{"formula": "bare TiN(100)", "case": "surface N atom (bonded to 5 Ti, and to Si of the adsorbate; 0.3 Å above the adsorbate-free surface's top heavy atom) beside the adsorbed product of the step SiMe3Cl → SiMe3* + Cl*, coverage 0.86 per nm²", "xc": "PBEsol ΔSCF on r2SCAN+rVV10 geometries", "remark": "its lab check passed, but had no case like this; the product may have lower forms", "N 1s BE (vs. EF, one-point calibration to experiment) [eV]": 397.70, "N 1s BE shift from the substrate signal [eV]": 0.27}
{"formula": "a-HfO2 with OH coverage of 6.7 nm⁻²", "case": "N atom (bonded to 2 C and Zr, and to Hf of the surface) of intact adsorbed Zr(NMe2)4, adsorbate coverage of 0.84 per nm²", "xc": "HSE06 ΔSCF on r2SCAN+rVV10 geometries", "remark": "its lab check passed, but had no case like this; one small patch, and a learned potential made the glass; at best metastable, as a reacted form is lower; a bond of the surface opens", "N 1s XPS binding energy referred to the vacuum level of the surface before adsorption and calibrated to a single measured peak [eV]": 402.96}